Simulation summary

formula; space group; functional; result
RuNb2Si2; C2/m; r²SCAN; volume 15.2 Å³/atom
AlZnIr2Ni2Hf2; P-4m2; r²SCAN; "shear modulus G 40.2 GPa; modulus of elasticity in tension 113 GPa; Poisson coefficient 0.40; theoretical density 13.4 g cm⁻³; incompressibility K 198 GPa; A_U 7.2"
MnBiSr2Se5; Cmc21; r2SCAN+rVV10; volume 27.1 Å³/atom
sarcopside Fe3(PO4)2; P21/c; r2SCAN+U; elastic constant C46 -11.5 GPa
LaScRhSi2; I-4m2; r²SCAN; "plasma frequency ω_p 3.01 eV; v_F,rms 3.47 ×10⁵ m/s; λ × ρ_0 20.5 ×10⁻¹⁶ Ω m²; min. plasma freq. 2.62 eV; maximum plasma frequency 3.19 eV; figure of merit ρλ along the optimal transport axis 19.4 ×10⁻¹⁶ Ω m²"
MgCa2SrBr8; P2/m; r2SCAN+rVV10 shifted to the HSE06 gap; "photon energy at which the direct absorption coefficient reaches 1 μm⁻¹ 5.43 eV; theoretical onset–gap separation (E_onset − E_gap) 0.12 eV; photon energy at which the direct absorption coefficient reaches 10 μm⁻¹ 6.25 eV; absorption coefficient at 589 nm from direct transitions 0.00 per μm; photovoltaic efficiency limit of a 0.5 μm film from direct optical transitions 0.0 %"
FeSmC2; Amm2; r²SCAN; "elastic constant C44 118 GPa; elastic constant C55 74.8 GPa; elastic constant C66 78.4 GPa"
CaCuSeF; P4/nmm; r²SCAN; "elastic constant C11 145 GPa; elastic constant C12 35.2 GPa; elastic constant C13 52.9 GPa; elastic constant C33 99.1 GPa; elastic constant C44 34.4 GPa; elastic constant C66 26.1 GPa"